Task: estimate the DFT-r2SCAN result for the (11-20) surface of SnSi2CGe2 in P3m1 (5.7 Å film) (remark: doubtful: the cell's symmetry or starting geometry may have kept it from a lower structure).
Answer: surface energy σ 1.24 J/m2

Q: What does vdW-DF-cx give for ordered In0.75Ga0.25Sb(010) surface in No. 8 (film 9.2 angstroms in thickness) (remark: doubtful: it includes the strain energy of another functional's geometry)?
A: The surface energy σ is 0.50 J/m2.

Q: What does revPBE give for Y3AlO6(010) surface in No. 8 (film 5.2 angstroms in thickness) (remark: doubtful: it includes the strain energy of another functional's geometry)?
A: The surface energy σ is 0.78 J/m2.

Task: estimate the DFT-PBEsol result for ordered InAs0.5Sb0.5(11-20) surface in No. 156 (film 8.9 angstroms in thickness).
Answer: surface energy σ 0.39 J/m2

Task: estimate the DFT-PBEsol result for PtNiSi2(010) surface in No. 26 (film 11.7 angstroms in thickness) (remark: doubtful: it includes the strain energy of another functional's geometry).
Answer: surface energy σ 2.45 J/m2

Task: estimate the DFT-PBE result for the (001) surface of rock-salt RbF in Fm-3m (11.5 Å film).
Answer: surface energy σ 0.15 J/m2

Task: estimate the PBE+U+D3 result for LaCuOSe(100) surface in No. 129 (film 6.0 angstroms in thickness) (remark: doubtful: it includes the strain energy of another functional's geometry).
Answer: surface energy σ 1.23 J/m2

Q: What does DFT-PBEsol give for ordered In0.5Al0.5P0.5As0.5(11-20) surface in No. 160 (film 8.1 angstroms in thickness)?
A: The surface energy σ is 0.64 J/m2.

Task: estimate the DFT-PBEsol result for the (100) surface of ZrO2 in P42/nmc (7.2 Å film).
Answer: surface energy σ 1.10 J/m2
In the lab, ZrO2 (tetragonal, P42/nmc) shows a mean surface energy of 0.9 J/m² (nanostructure, surface enthalpy, nanocrystalline samples, area from XRD crystallite size, oxide melt solution calorimetry).

Task: estimate the PBE+D3(BJ) result for dhcp Ag(0001) surface (film 7.0 angstroms in thickness) (remark: doubtful: it includes the strain energy of another functional's geometry).
Answer: surface energy σ 1.38 J/m2
When Ag (Fm-3m) is measured, the mean surface energy is 1.13 J/m² (solid-vapor).

Q: What does DFT-PBEsol give for Co(111) surface in No. 225 (film 6.0 angstroms in thickness)?
A: The surface energy σ is 2.52 J/m2.
Measurements on Co (Fm-3m) find a mean surface energy of 1.95 J/m² (solid at melting point).

Q: What does DFT-PBEsol give for the (11-20) surface of BaZrS3 in P3m1 (6.7 Å film)?
A: The surface energy σ is 0.17 J/m2.

Q: What does DFT-r2SCAN give for NaBiS2(010) surface in No. 43 (film 8.8 angstroms in thickness) (remark: doubtful: it includes the strain energy of another functional's geometry)?
A: The surface energy σ is 0.30 J/m2.

Task: estimate the EAM (force field) result for AlCu(10-10) surface in No. 166 (film 4.0 angstroms in thickness).
Answer: surface energy σ 1.51 J/m2

Task: estimate the MACE-MPA-0 (machine-learned potential) result for Li2MnO2F(010) surface in No. 9 (film 8.7 angstroms in thickness).
Answer: surface energy σ 1.04 J/m2

Q: What does DFT-PBE give for the (110) surface of tetragonal zircon BiVO4 in I41/amd (10.5 Å film)?
A: The surface energy σ is 0.43 J/m2.

Task: estimate the MACE-MPA-0 (machine-learned potential) result for Zr4PtZn(100) surface in No. 12 (film 5.4 angstroms in thickness) (remark: doubtful: the cell's symmetry or starting geometry may have kept it from a lower structure).
Answer: surface energy σ 1.90 J/m2

Task: estimate the DFT-PBEsol result for Sc3In2AlN6(100) surface in No. 12 (film 4.8 angstroms in thickness).
Answer: surface energy σ 2.18 J/m2

Task: estimate the DFT-PBE result for the (10-10) surface of Ti2AlC MAX phase in P63/mmc (5.3 Å film).
Answer: surface energy σ 2.42 J/m2

Task: estimate the PBE+D3(BJ) result for the (110) surface of MgO in Fm-3m (7.5 Å film) (remark: doubtful: it includes the strain energy of another functional's geometry).
Answer: surface energy σ 2.66 J/m2
Experimentally, MgO (Fm-3m) has a mean surface energy of 1 J/m² (298 K, in vacuum).

Q: What does SevenNet-0 (machine-learned potential) give for PbSnTe2(11-20) surface in No. 166 (film 4.5 angstroms in thickness)?
A: The surface energy σ is 0.13 J/m2.

Q: What does vdW-DF-cx give for Cd2ZnS2Se(100) surface in No. 119 (film 4.1 angstroms in thickness) (remark: doubtful: it includes the strain energy of another functional's geometry)?
A: The surface energy σ is 0.48 J/m2.

Task: estimate the PET-OMAD-S (machine-learned potential) result for the (001) surface of MoPt2-type VPt2 in Immm (12.6 Å film).
Answer: surface energy σ 2.34 J/m2

Q: What does PET-OMAD-S (machine-learned potential) give for PdSn(001) surface in No. 62 (film 6.3 angstroms in thickness)?
A: The surface energy σ is 0.96 J/m2.